DFT results

Formula  Space group  Method  Remark  m_e* [m_0]
cubic ZrAg3NaSe4  P-43m  optB88-vdW  -  0.25
Pb4SSe2Te  Pmm2  hybrid DFT (HSE06)  -  0.18
tetragonal ScSbO4  I4_1/a  DFT-PBEsol  -  0.42
CaAl2Te4  P4/nbm  r2SCAN+D4  -  0.28
trigonal Sn2TeS6  P-31m  DFT (LDA)  -  0.43
rhombohedral Li2KAs  R3m  SCAN  -  0.22
rhombohedral NbCsO3  R3m  rSCAN  -  1.56
orthorhombic TiZnO3  Cmc2_1  DFT-PBEsol  doubtful  2.08
tetragonal MgLiRbSe2  I-4m2  DFT-PBEsol  -  0.22
tetragonal In2ScYN4  P-42m  DFT (r2SCAN)  -  0.26
orthorhombic TlNaSSe  I2_12_12_1  TASK  -  0.50
SrSnF6  R-3m  DFT-PBEsol  -  0.57